Task: estimate the r2SCAN meta-GGA result for BeSc2P2S (space group P-6m2) (at 6 GPa).
Answer: cell length a 3.735 angstrom, lattice parameter c 9.813 angstrom, D_calc 2.703 g/cm^3, average distance from each atom to its closest neighbor 2.263 angstrom, minimum first-shell distance around Sc 2.511 angstrom and distance from scandium to the furthest atom in its first coordination sphere 2.733 angstrom

Q: What does DFT (PBE) give for RuZrMo₄N₆ (space group #156)?
A: The cell length a is 2.907 angstrom, the lattice parameter c is 17.05 angstrom, the D_calc is 8.788 g/cm^3, the average distance from each atom to its closest neighbor is 2.155 angstrom, the minimum first-shell distance around Ru is 2.079 angstrom and the distance from ruthenium to the furthest atom in its first coordination sphere is 2.257 angstrom.